Calculated properties

compound	case	functional	remark	highest harmonic wavenumber of H [cm-1]	Bader charge of H [e]
H interstitial in low-density amorphous InGaZnO4 (5.24 g/cm³)	charge -1, with H bonded to Zn at 1.60 Å, Zn at 1.73 Å, and 2.53 Å from the nearest O	r²SCAN	a learned potential made the glass; this method's wavenumbers just missed their lab check	1822	-0.43